DFT results

Compound	Method	Remark	Result
amorphous hafnium aluminum oxide (Al/(Hf+Al) = 0.34)	r2SCAN+rVV10	a learned potential made the glass	density ρ 7.755 g/cm³; Young's modulus of elasticity 154.758 GPa; mean number of nearest neighbours around a cation 5.839; bond length averaged over all bonds 2.026 Å; ΔEf -3.563 eV/atom
amorphous Al50Li25Si13P12 oxide	r2SCAN with HSE06's shift	a learned potential made the glass	calculated E_Tauc 6.292 eV; n(633 nm) 1.602
amorphous bismuth niobium tellurium oxide (Bi/(Bi+Nb+Te) = 0.16, Nb/(Bi+Nb+Te) = 0.15)	r2SCAN+rVV10	a learned potential made the glass; this method failed its lab check; its conductivities tend to be low	vibrational thermal conductivity at 100 K in the Allen–Feldman model 0.299 W/(m·K); vibrational thermal conductivity at 150 K in the Allen–Feldman model 0.388 W/(m·K); vibrational thermal conductivity at 200 K in the Allen–Feldman model 0.450 W/(m·K); vibrational thermal conductivity at 250 K in the Allen–Feldman model 0.495 W/(m·K); vibrational thermal conductivity at 400 K in the Allen–Feldman model 0.570 W/(m·K); vibrational thermal conductivity at 500 K in the Allen–Feldman model 0.594 W/(m·K)
amorphous zinc hafnium tin indium oxide (Hf/(Zn+Hf+Sn+In) = 0.17, Sn/(Zn+Hf+Sn+In) = 0.16, In/(Zn+Hf+Sn+In) = 0.14)	r2SCAN+rVV10	a learned potential made the glass; this method failed its lab check; its conductivities tend to be low	vibrational thermal conductivity at 600 K in the Allen–Feldman model 0.931 W/(m·K)